Simulation summary

Crystal & Symmetry & System & Functional & Remark & Result \\
\hline
CoPd6Zn & P4/mmm & neutral Co vacancy, 32-atom cell & DFT-HSE06 & - & total magnetic moment per cell 14.2 μB; maximum site-projected spin moment 2.578 μB \\
epsilon-cobalt monosilicide & - & Ti_Co, sublattice concentration 1/16 & PBEsol+SOC & doubtful: the moment doesn't fit the electron count, so bands are partly filled on this k-mesh & total magnetic moment per cell 2.173 μB; maximum site-projected spin moment 0.481 μB; largest orbital moment magnitude on any atom 0.006 μB \\
monoclinic F4H4O2RbV & No. 15 & neutral H_i, 24-atom host supercell & DFT-PBEsol & - & total magnetic moment per cell 5 μB; maximum site-projected spin moment 2.013 μB \\
cubic boron arsenide & - & Cr_B, sublattice concentration 1/27 & TASK & - & total magnetic moment per cell 3 μB; maximum site-projected spin moment 3.050 μB \\
monoclinic HfLi2Na2O4 & No. 12 & neutral V_Na, 27-atom host supercell & TASK & - & total magnetic moment per cell 1 μB; maximum site-projected spin moment 0.284 μB \\
monoclinic BiF5Ni & No. 15 & Sn_Bi, sublattice concentration 1/4 & r2SCAN+rVV10 & not the ground state & total magnetic moment per cell 7 μB; maximum site-projected spin moment 1.738 μB \\
monoclinic LaYS3 (lanthanum yttrium sulfide) & No. 11 & As_S (5-fold site), sublattice concentration 1/24 & DFT-PBEsol & - & total magnetic moment per cell 1 μB; maximum site-projected spin moment 0.394 μB \\
monoclinic CaSnO3 (calcium stannate) & No. 14 & neutral V_Ca, 40-atom host supercell & DFT-PBEsol & - & total magnetic moment per cell 2 μB; maximum site-projected spin moment 0.425 μB \\